Calculated properties

[r2SCAN] Al₃Ba₂Ge₄Ni (C222) (remark: doubtful: it relaxed to a cell whose proportions differ from the given one's by over 8%): DOS within ~0.4 eV of EF = 0.432 states/eV per atom, shear modulus (VRH average) = 22.35 GPa, modulus of elasticity (Hill average) = 58.80 GPa, Γ-point frequency of the computational cell's topmost phonon branch = 331.1 1/cm, energy relative to the composition-weighted average of BaAl₂Ge₂ and BaNi₂Ge₂ in their I4/mmm forms = 39.15 meV/atom, Poisson's ratio (Voigt–Reuss–Hill average) = 0.316